gas-phase ion-pair dissociation e⁻ + GeCl<sub>2</sub>(NH<sub>3</sub>) → GeCl(NH<sub>3</sub>)⁺ + Cl⁻ + e⁻ / r2SCAN-D4//ωB97X-D3(BJ) (remark: not checked against measurements) / 0 K thermochemical threshold energy: 6.96 eV